DFT results

Within DFT (LDA), In2 Pd9 Sn1 (P-3m1) (remark: doubtful: it includes the strain energy of another functional's geometry) is found to have a mixing energy relative to Pd3Sn and Pd3In in the Pm-3m structure of 1.182 meV/atom.